First-principles data

W3TaMo2B2P2 (Pm); TPSS (remark: doubtful: it includes the strain energy of another functional's geometry); enthalpy of mixing ΔH_mix from the Amm2 end members W3Mo3B2P2 and W3Ta3B2P2 9.048 meV/atom